r2SCAN+rVV10 run on bilayer of GaSe-type In2SSe (Se-In-In-S from the bottom) on GaSe-type In2SSe (S-In-In-Se from the bottom) with its upper layer shifted 1/6 of the cell's long diagonal from AbbA AbbA stacking, sites lettered from the bottom, anions in capitals, AbbA BccB is at 1/3 (remark: not checked against measurements) finished: stacking energy relative to AbbA BccB = 49.76 meV per unit cell, vertical separation between the closest atomic planes of neighboring layers = 3.556 Å, dipole potential step (upper vacuum relative to lower vacuum) = -0.2 mV